DFT results

Calculations on ordered Mg0.2Zn0.8S (Pmn21, No. 31) with HSE06 yield a computed energy gap of 3.40 eV.

With r2SCAN, we obtain for Hf6InN (R-3) a computed energy gap of 0.00 eV.

Calculations on silver magnesium gallium telluride (AgMg3GaTe5) (C222, No. 21) with HSE06 yield a computed energy gap of 1.83 eV.

With HSE06, we obtain for delafossite copper(I) ferrite a computed energy gap of 1.93 eV. Measurements on it find a band gap of 1.5 eV (delafossite).